Computed values

Formula, Space group, Theory, Magnetic moment [μB/atom]
SrAgAuGe, I4/mmm, r²SCAN, 0.0